First-principles data

r2SCAN with HSE06's shift predicts that Te-As-Ge-Sb glass (30 at.% As, 20 at.% Ge and 18 at.% Sb, balance Te) (remark: a learned potential made the glass; this method failed a lab check: Tauc gap, between like materials) has a calculated Tauc-plot optical bandgap of 0.465 eV.
r2SCAN with HSE06's shift gives Te-Se-Si-Ge glass (30 at.% Se, 20 at.% Si and 5 at.% Ge, balance Te) (remark: a learned potential made the glass; this method failed a lab check: Tauc gap, between like materials) a calculated Tauc-plot optical bandgap of 0.987 eV.
r2SCAN with HSE06's shift gives Te-S-P glass (35 at.% S and 15 at.% P, balance Te) (remark: a learned potential made the glass; this method failed a lab check: Tauc gap, between like materials) a calculated Tauc-plot optical bandgap of 0.750 eV.
r2SCAN with HSE06's shift predicts that Si-K-Na-O glass (cation ratio Si:K:Na = 50:30:20) (remark: a learned potential made the glass) has a calculated Tauc-plot optical bandgap of 5.35 eV and a n(633 nm) of 1.497.
r2SCAN with HSE06's shift predicts that Si₂₉.₁B₇Ba₄.₉O₂₉.₅N₂₉.₅ glass (remark: a learned potential made the glass) has a calculated Tauc-plot optical bandgap of 4.77 eV and a n(633 nm) of 1.751.
r2SCAN with HSE06's shift gives Si-B-O glass (cation ratio Si:B = 84:16) (remark: a learned potential made the glass) a calculated Tauc-plot optical bandgap of 8.50 eV and a n(633 nm) of 1.454.
r2SCAN with HSE06's shift predicts that La-Hf-O glass (cation ratio La:Hf = 60:40) (remark: a learned potential made the glass) has a calculated Tauc-plot optical bandgap of 5.23 eV and a n(633 nm) of 2.056.
r2SCAN with HSE06's shift predicts that Te-Se-Si-Ge glass (35 at.% Se, 15 at.% Si and 12 at.% Ge, balance Te) (remark: a learned potential made the glass; this method failed a lab check: Tauc gap, between like materials) has a calculated Tauc-plot optical bandgap of 1.09 eV.
r2SCAN with HSE06's shift predicts that S-Se-Ge-As glass (26 at.% Se, 23 at.% Ge and 21 at.% As, balance S) (remark: a learned potential made the glass; this method failed a lab check: Tauc gap, between like materials) has a calculated Tauc-plot optical bandgap of 1.76 eV.
r2SCAN with HSE06's shift predicts that Si₂₈.₁Y₉.₄O₄₆.₉N₁₅.₆ glass (remark: a learned potential made the glass) has a calculated Tauc-plot optical bandgap of 5.06 eV and a n(633 nm) of 1.767.
r2SCAN with HSE06's shift gives (Zr₀.₄₁Ti₀.₃₄Hf₀.₂₅)O₂ glass (remark: a learned potential made the glass) a calculated Tauc-plot optical bandgap of 4.30 eV and a n(633 nm) of 2.235.
r2SCAN with HSE06's shift gives Si-Mg-Al-O glass (cation ratio Si:Mg:Al = 38:37:25) (remark: a learned potential made the glass) a calculated Tauc-plot optical bandgap of 5.82 eV and a n(633 nm) of 1.592.
r2SCAN with HSE06's shift predicts that amorphous Si89Al11 oxynitride with 65% N (remark: a learned potential made the glass) has a calculated Tauc-plot optical bandgap of 5.14 eV and a n(633 nm) of 1.884.
r2SCAN with HSE06's shift predicts that Ge-Se-Te-Sb glass (27 at.% Se, 20 at.% Te and 6 at.% Sb, balance Ge) (remark: a learned potential made the glass; this method failed a lab check: Tauc gap, between like materials) has a calculated Tauc-plot optical bandgap of 0.550 eV.
r2SCAN with HSE06's shift predicts that Si₂₂.₁Al₁₄.₉Ca₅.₅O₂₈.₈N₂₈.₈ glass (remark: a learned potential made the glass) has a calculated Tauc-plot optical bandgap of 5.03 eV and a n(633 nm) of 1.826.
r2SCAN with HSE06's shift predicts that S-Se-P glass (25 at.% Se and 15 at.% P, balance S) (remark: a learned potential made the glass; this method failed a lab check: Tauc gap, between like materials) has a calculated Tauc-plot optical bandgap of 2.00 eV.
r2SCAN with HSE06's shift gives Si-Al-Ca-O glass (cation ratio Si:Al:Ca = 65:18:17) (remark: a learned potential made the glass) a calculated Tauc-plot optical bandgap of 6.87 eV and a n(633 nm) of 1.543.
r2SCAN with HSE06's shift predicts that amorphous Si80B20 oxynitride with 29% N (remark: a learned potential made the glass) has a calculated Tauc-plot optical bandgap of 4.96 eV and a n(633 nm) of 1.614.
r2SCAN with HSE06's shift predicts that Ge-S-Se glass (34 at.% S and 16 at.% Se, balance Ge) (remark: a learned potential made the glass; this method failed a lab check: Tauc gap, between like materials) has a calculated Tauc-plot optical bandgap of 0.913 eV.
r2SCAN with HSE06's shift gives S-Te-Ge-Sb glass (25 at.% Te, 20 at.% Ge and 5 at.% Sb, balance S) (remark: a learned potential made the glass; this method failed a lab check: Tauc gap, between like materials) a calculated Tauc-plot optical bandgap of 1.33 eV.
r2SCAN with HSE06's shift predicts that Zr-La-O glass (cation ratio Zr:La = 70:30) (remark: a learned potential made the glass) has a calculated Tauc-plot optical bandgap of 5.20 eV and a n(633 nm) of 2.147.
r2SCAN with HSE06's shift gives Zn-Si-W-In-O glass (cation ratio Zn:Si:W:In = 39:30:20:11) (remark: a learned potential made the glass) a calculated Tauc-plot optical bandgap of 4.35 eV and a n(633 nm) of 1.778.
r2SCAN with HSE06's shift gives Zr-Nb-Bi-O glass (cation ratio Zr:Nb:Bi = 59:23:18) (remark: a learned potential made the glass) a calculated Tauc-plot optical bandgap of 4.05 eV and a n(633 nm) of 2.264.
r2SCAN with HSE06's shift predicts that Ge₂SbSe₇ glass (remark: a learned potential made the glass; this method failed a lab check: Tauc gap, between like materials) has a calculated Tauc-plot optical bandgap of 1.67 eV.
r2SCAN with HSE06's shift gives Te-Se-Si-Ge glass (29 at.% Se, 21 at.% Si and 12 at.% Ge, balance Te) (remark: a learned potential made the glass; this method failed a lab check: Tauc gap, between like materials) a calculated Tauc-plot optical bandgap of 1.08 eV.
r2SCAN with HSE06's shift predicts that In-Si-W-O glass (cation ratio In:Si:W = 50:30:20) (remark: a learned potential made the glass) has a calculated Tauc-plot optical bandgap of 4.11 eV and a n(633 nm) of 1.866.
r2SCAN with HSE06's shift gives amorphous Si38Ca37B25 oxide (remark: a learned potential made the glass) a calculated Tauc-plot optical bandgap of 6.63 eV and a n(633 nm) of 1.599.
r2SCAN with HSE06's shift predicts that Zn-Si-W-O glass (cation ratio Zn:Si:W = 53:30:17) (remark: a learned potential made the glass) has a calculated Tauc-plot optical bandgap of 4.27 eV and a n(633 nm) of 1.776.
r2SCAN with HSE06's shift gives amorphous Hf58Zr36Si6 oxynitride with 50% N (remark: a learned potential made the glass) a calculated Tauc-plot optical bandgap of 3.26 eV and a n(633 nm) of 2.491.
r2SCAN with HSE06's shift predicts that Zn-Si-W-O glass (cation ratio Zn:Si:W = 57:23:20) (remark: a learned potential made the glass) has a calculated Tauc-plot optical bandgap of 4.23 eV and a n(633 nm) of 1.786.
r2SCAN with HSE06's shift predicts that Si₂₁Al₁₇.₂O₄₉.₄N₁₂.₃ glass (remark: a learned potential made the glass) has a calculated Tauc-plot optical bandgap of 5.73 eV and a n(633 nm) of 1.666.
r2SCAN with HSE06's shift gives amorphous Hf67Sc33 oxynitride with 34% N (remark: a learned potential made the glass) a calculated Tauc-plot optical bandgap of 3.44 eV and a n(633 nm) of 2.360.